First-principles data

## SrCaZn2Ge2 (P-3m1)
HSE06 hybrid DFT results
calculated band gap Eg: 0.00 eV